## AlI2 adsorbed on Mo(321)
rev-vdW-DF2 results
remark: a bond is so stretched that an adsorbate may be little more than its pieces; some starts fell apart, so it may be short-lived
Bader charge on the adsorbate (net): -0.17 e
ΔΦ upon adsorption (1 adsorbate per 1.67 nm²): 0.23 eV
highest adsorbate normal-mode frequency (harmonic approximation): 399 1/cm

## CoCp(CO)2 adsorbed on Ru(0001), with a quarter layer of O in hcp hollows (2×2), coverage 0.99 per nm², intact
r2SCAN+rVV10 results
Bader charge on the adsorbate (net, positive for electron loss): -0.73 e
ΔΦ_ads: -0.95 eV

## AlMe2Cl adsorbed on α-cristobalite SiO2(101) with 4.9 OCH3 per nm², not dissociated, surface concentration 0.61E14 cm-2
r2SCAN+rVV10 results
remark: distant slab atoms move, so it may depend on the cell's size; at best metastable, as a reacted form is lower in r2SCAN+rVV10
Bader charge on the adsorbate (net, positive for electron loss): 0.03 e
E_vac(after adsorption) − E_vac(before adsorption): 0.84 eV